DFT results

[TM] monoclinic Ge7Si (Cm) (remark: doubtful: it includes the strain energy of another functional's geometry): energy of mixing from Si and Ge in the P63/mmc structure = 5.775 meV/atom